Q: What does r2SCAN meta-GGA give for Cr2MnGeN (I4/mcm)?
A: The Bader volume averaged over Cr sites is 10.5 Å3, the Bader volume averaged over Mn sites is 10.8 Å3, the Bader volume averaged over Ge sites is 18.5 Å3 and the Bader volume averaged over N sites is 9.7 Å3.